| crystal | symmetry | method | result |
|---|---|---|---|
| Co$_{6}$BGa$_{2}$ | #189 | PET-OMat-S (machine-learned potential) | G$_{VRH}$ 62.66 GPa; E$_{VRH}$ 167.7 GPa; single-crystal elastic constant C11 243.6 GPa; single-crystal elastic constant C12 173.1 GPa; single-crystal elastic constant C13 127.6 GPa; single-crystal elastic constant C33 225.7 GPa |
| bismuth selenobromide | #186 | PET-OMAD-S+D3(BJ) (machine-learned potential) | G$_{VRH}$ 14.86 GPa; E$_{VRH}$ 38.34 GPa; single-crystal elastic constant C11 53.35 GPa; single-crystal elastic constant C12 23.99 GPa; single-crystal elastic constant C13 19.96 GPa; single-crystal elastic constant C33 41.93 GPa |
| Hf$_{4}$AuIn$_{3}$ | #139 | PET-OMat-S (machine-learned potential) | G$_{VRH}$ 41.04 GPa; E$_{VRH}$ 108.9 GPa; single-crystal elastic constant C11 139.2 GPa; single-crystal elastic constant C12 89.03 GPa; single-crystal elastic constant C13 83.55 GPa; single-crystal elastic constant C33 151.1 GPa |
| UAgGa | #194 | SevenNet-0 (machine-learned potential) | G$_{VRH}$ 27.26 GPa; E$_{VRH}$ 72.00 GPa; single-crystal elastic constant C11 124.2 GPa; single-crystal elastic constant C12 75.84 GPa; single-crystal elastic constant C13 36.27 GPa; single-crystal elastic constant C33 84.30 GPa |
| Cu$_{6}$MoO$_{8}$ | #200 | SevenNet-0 (machine-learned potential) | G$_{VRH}$ 16.99 GPa; E$_{VRH}$ 48.72 GPa; single-crystal elastic constant C11 196.6 GPa; single-crystal elastic constant C12 86.18 GPa; single-crystal elastic constant C44 5.49 GPa; ν$_{H}$ 0.434 |
| B$_{2}$Al$_{5}$As$_{4}$Bi$_{3}$ | #160 | PET-OMat-S (machine-learned potential) | G$_{VRH}$ 27.41 GPa; E$_{VRH}$ 71.11 GPa; single-crystal elastic constant C11 87.34 GPa; single-crystal elastic constant C12 38.75 GPa; single-crystal elastic constant C13 39.51 GPa; single-crystal elastic constant C33 121.9 GPa |
| La3Cu4Si4 | I-43m | SevenNet-l3i5 (machine-learned potential) | G$_{VRH}$ 23.98 GPa; E$_{VRH}$ 65.26 GPa; single-crystal elastic constant C11 131.3 GPa; single-crystal elastic constant C12 51.31 GPa; single-crystal elastic constant C44 16.81 GPa; ν$_{H}$ 0.360 |
| Sc$_{3}$Ag$_{3}$MnSe$_{8}$ | #166 | PET-OMat-S (machine-learned potential) | G$_{VRH}$ 8.57 GPa; E$_{VRH}$ 24.37 GPa; single-crystal elastic constant C11 85.95 GPa; single-crystal elastic constant C12 34.33 GPa; single-crystal elastic constant C13 40.00 GPa; single-crystal elastic constant C33 66.32 GPa |